Simulation summary

Calculations on the recoil ejection of SiCl2 from the surface of α-quartz SiO2(0001) with 9.7 geminal silanols per nm², then modified (OH replaced by Cl: 6.3 per nm²) (kick along the outward normal to the group SiCl2 as a whole, which has 2 Si-O bonds to the surface and whose Si lies 3.86 Å below the highest atom, 1.44 nm² cell at 0 K) with r²SCAN molecular dynamics (remark: not checked against measurements; it's so stretched that it may come apart) yield an estimated residual outward kinetic energy of SiO(ClH) after escape, for a recoil energy of 27.9 eV of 0.21 eV and an estimated residual outward kinetic energy of SiO(ClH) after escape, for a recoil energy of 29.27 eV of 0.33 eV.